DFT results

[r2SCAN+rVV10] short-circuited IrO2(100)/Pca2_1-Hf0.5Zr0.5O2(001)/IrO2(100) heterostructure with each electrode terminated by its O plane, 8 cation planes thick, ordered alloy, rutile IrO2 strained to fit the film, abrupt single-domain model, polarization counted from cubic fluorite, polarized from bottom to top, with one O vacancy in the outermost layer at the bottom interface, one per 79 Å², neutral cell, planes counted from the interface that the polarization points away from (remark: not checked against measurements; the film became distorted at an interface): average cation charge from Bader analysis in cation layer 7 = 2.66 e, average cation charge from Bader analysis in cation layer 8 = 2.62 e
[r2SCAN+rVV10] a shorted capacitor of tetragonal (P4mm) BaTiO3 (001) between Pt(001) electrodes, 9 cation planes thick, ending in TiO2, fcc Pt strained to fit the film, abrupt single-domain model, polarity named as it started, planes counted from the interface that the polarization points away from (remark: not checked against measurements; the film lost most of its polarization as it relaxed): average cation charge from Bader analysis in cation layer 7 = 2.30 e, average cation charge from Bader analysis in cation layer 8 = 1.56 e, average cation charge from Bader analysis in cation layer 9 = 2.15 e
[r2SCAN+rVV10] shorted KNbO3-based FeCAP (P4mm phase, (001) orientation) with Pd(001) electrodes, 16 cation planes thick, ending in NbO2 below and KO above, fcc Pd strained to fit the film, abrupt single-domain model, polarized toward the top interface, reached by spontaneous reversal from the opposite polarity, planes counted from the interface that the polarization points away from (remark: not checked against measurements): average cation charge from Bader analysis in cation layer 7 = 2.84 e, average cation charge from Bader analysis in cation layer 8 = 0.83 e, average cation charge from Bader analysis in cation layer 9 = 2.84 e, average cation charge from Bader analysis in cation layer 10 = 0.83 e, average cation charge from Bader analysis in cation layer 11 = 2.84 e, average cation charge from Bader analysis in cation layer 12 = 0.83 e
[r2SCAN+rVV10] short-circuited RuAl(110)/Hf0.5Zr0.5O2(001)/RuAl(110) capacitor with a ferroelectric Pca2_1 film, 8 cation planes thick, ordered alloy, CsCl-type RuAl strained to fit the film, abrupt single-domain model, polarization counted from cubic fluorite, polarized from bottom to top, with one O vacancy in the outermost layer at the top interface, one per 79 Å², neutral cell, planes counted from the interface that the polarization points away from (remark: not checked against measurements): average cation charge from Bader analysis in cation layer 7 = 2.66 e, average cation charge from Bader analysis in cation layer 8 = 2.28 e